Calculated properties

Compound  Functional  Remark  Binding energy E$_b$ of the 3d5/2 level of interior germanium approximately 4 Å deep (with respect to the vacuum level, aligned to one measured peak) [eV]
bare Ge(100), with buckled dimers (p(2×2))  PBEsol ΔSCF on r2SCAN+rVV10 geometries  a 3p hole stands in for the 3d one  33.82